First-principles data

Compound, Symmetry, observed, Functional, Result
triclinic PbBiO(PO₄), P1̄, -, HSE06, electronic contribution to the dielectric constant 3.90; optical refractive index 1.97; double refraction 0.059; R (below E_g) 0.107; electronic polarizability 14.3 Å³ per formula unit
rhombohedral CuGeO₃, R3̄, "CuGeO3 (Pmma): electronic permittivity 3.5 (along x, axis labelled x in source)", r2SCAN and HSE06, electronic contribution to the dielectric constant 2.67; ionic contribution to the dielectric constant 1.76; optical refractive index 1.63; double refraction 0.032; R (below E_g) 0.058; electronic polarizability 7.26 Å³ per formula unit
tetragonal K₂PtBr₄, P4/mmm, -, HSE06, electronic contribution to the dielectric constant 2.95; optical refractive index 1.72; double refraction 0.183; R (below E_g) 0.070; electronic polarizability 21.4 Å³ per formula unit
LiAlSe2, Pna21, -, HSE06, electronic contribution to the dielectric constant 4.50; optical refractive index 2.12; double refraction 0.039; R (below E_g) 0.129; electronic polarizability 12.0 Å³ per formula unit
triclinic SrFe(SeO₄)₂, P1̄, -, HSE06, electronic contribution to the dielectric constant 3.10; optical refractive index 1.76; double refraction 0.051; R (below E_g) 0.076; electronic polarizability 15.3 Å³ per formula unit
BaAs2, Pc, -, r2SCAN and r2SCAN+rVV10, electronic contribution to the dielectric constant 12.0; ionic contribution to the dielectric constant 7.63; optical refractive index 3.47; double refraction 0.725; R (below E_g) 0.305; electronic polarizability 16.6 Å³ per formula unit
Co2SiO4, Pnma, "Co2SiO4 (beta (modified spinel), Imma): refractive index 1.91 (at 589 nm, least principal value)", HSE06, electronic contribution to the dielectric constant 3.45; optical refractive index 1.86; double refraction 0.054; R (below E_g) 0.090; electronic polarizability 7.96 Å³ per formula unit
VCoAs, Pnma, -, PBEsol+U, electronic contribution to the dielectric constant 49.0; ionic contribution to the dielectric constant 13.7; optical refractive index 7.00; double refraction 0.480; R (below E_g) 0.563; electronic polarizability 8.81 Å³ per formula unit